First-principles data

Formula & Symmetry & Theory & Result \\
\hline
Mo4Ir5Zn & P4/mmm & r2SCAN & colour parameter L* 83; CIELAB red-green coordinate a* 0.00; color parameter b* 0.00; CIELAB chroma 0.00 \\
Ca2HgPb & No. 225 & r2SCAN & Hg 5d orbital occupancy per atom 10; mean energy of the filled mercury 5d states measured from the valence band edge -7.74 eV; Pb 6s orbital occupancy per atom 1.8; mean energy of the filled lead 6s states measured from the valence band edge -8.72 eV; Pb 6p orbital occupancy per atom 4.2; mean energy of the filled lead 6p states measured from the valence band edge -1.67 eV \\